Zr2RuAl3 (P6_3/mmc, No. 194), (10-10) facet, Zr2Al-terminated, with 2 Al beneath by r²SCAN → surface energy γ 1.72 J/m^2
BaLaCuO3 (Cmcm, No. 63), (010) facet, Ba-terminated, with CuO2 beneath by r²SCAN → surface energy γ 0.39 J/m^2